Computed values

Within optPBE-vdW, MgCd5ZnTe7 (R3m) (+2% uniaxial strain along [11-20]) is found to have a theoretical E_gap of 0.67 eV.
Within vdW-DF, L12 NbRu3 (Pm-3m) (-1.2% uniaxial strain along [110]) is found to have a theoretical E_gap of 0.00 eV. Measurements on unstrained NbRu3 (phase not stated) find a band gap of 0 eV (a metal, no gap).
TiMo3Al8 (Pm) was studied in MS-B86bl, where its theoretical E_gap equals 0.00 eV.
Cs2RbAsF6 (Fm-3m) (biaxial ε∥ = +1.2%, (110) plane) was studied in PBEsol, where its theoretical E_gap equals 4.38 eV.
Within HSE06, ZnAl2B6 (P6/mmm) is found to have a theoretical E_gap of 0.00 eV.
Ti5Mg2 (C2/m) (+0.75% uniaxial strain parallel to [010]) was studied in WC, where its theoretical E_gap equals 0.00 eV.
Within r2SCAN+rVV10, Sn2Re2Se5Te3 (P3m1) (at 4 gigapascals) is found to have a theoretical E_gap of 0.00 eV.
Ge4Sn2S3Te3 (P3m1) was studied in B1WC, where its theoretical E_gap equals 0.51 eV.
Within LAK, Rb2Al2As2O (C2/m) is found to have a theoretical E_gap of 2.46 eV.
Ti3PtS8 (R-3m) (biaxial ε∥ = +4.5%, (0001) plane) was studied in vdW-DF-C09, where its theoretical E_gap equals 0.22 eV.
La3Ni2S6 (I4/mmm) (biaxial ε∥ = +1.2%, (001) plane) was studied in HSE06, where its theoretical E_gap equals 0.00 eV.
Within r2SCAN+D3(BJ), C3H5I5NNb (Pna2_1) is found to have a theoretical E_gap of 1.12 eV.